InSbSe [Cm], Se vacancy, 2a site, fractional coordinates 0.89, 0, 0.22, growth limit where the defect forms most readily
functional: r²SCAN+rVV10 with HSE06 band edges
remark: further charges may be stable
formation energy with Fermi level in mid gap: 1.36 eV

Ca₂TiSnSi₂O₁₀ [P-1], F-on-O substitution, 2i Wyckoff site with reduced coordinates (0.27, 0.39, 0.6)
functional: r²SCAN with HSE06 band edges
remark: further charges may be stable
transition level above valence band (+1/0): 3.90 eV
transition level below conduction band (+1/0): 1.14 eV